[DFT-r2SCAN] CrB-type NbB: thermal expansion at 300 K (a) = 5.5 ppm/K, thermal expansion at 300 K (b) = 5.1 ppm/K, thermal expansion at 300 K (c) = 4.4 ppm/K [lab value: linear thermal expansion coefficient 12.9 10⁻⁶/K (300 to 1300 K), linear thermal expansion coefficient 12.9 10⁻⁶/K (δ, CrB type)]
[r2SCAN+U] Sr3NiScO6 (C2/c): thermal expansion at 300 K (a) = 15.0 ppm/K, thermal expansion at 300 K (b) = 15.3 ppm/K, thermal expansion at 300 K (c) = 5.4 ppm/K
[DFT-r2SCAN] CuAl3P2Se2 (P-4m2): thermal expansion at 300 K (a) = 4.1 ppm/K, thermal expansion at 300 K (b) = 4.1 ppm/K, thermal expansion at 300 K (c) = 9.3 ppm/K
[DFT-r2SCAN] rutile GeO2 (P42/mnm): thermal expansion at 300 K (a) = 6.9 ppm/K, thermal expansion at 300 K (b) = 6.9 ppm/K, thermal expansion at 300 K (c) = 2.5 ppm/K [lab value: linear thermal expansion coefficient 7.01 10⁻⁶/K (tetragonal, in the basal plane, 300 K), linear thermal expansion coefficient 1.61 10⁻⁶/K (tetragonal, along c, 300 K)]
[DFT-r2SCAN] löllingite (FeAs2): thermal expansion at 300 K (a) = 7.9 ppm/K, thermal expansion at 300 K (b) = 8.2 ppm/K, thermal expansion at 300 K (c) = 7.3 ppm/K
[DFT-r2SCAN] MoRu3 (P63/mmc): thermal expansion at 300 K (a) = 6.0 ppm/K, thermal expansion at 300 K (b) = 6.0 ppm/K, thermal expansion at 300 K (c) = 8.7 ppm/K
[DFT-r2SCAN] ordered CuIn0.5Ga0.5Se2 (I-4): thermal expansion at 300 K (a) = 10.0 ppm/K, thermal expansion at 300 K (b) = 10.0 ppm/K, thermal expansion at 300 K (c) = 8.2 ppm/K
[DFT-r2SCAN] wurtzite GaN (P63mc): thermal expansion at 300 K (a) = 4.1 ppm/K, thermal expansion at 300 K (b) = 4.1 ppm/K, thermal expansion at 300 K (c) = 3.6 ppm/K [lab value: linear thermal expansion coefficient 5.59 10⁻⁶/K (hexagonal, in the basal plane), linear thermal expansion coefficient 3.2 10⁻⁶/K (hexagonal, along c)]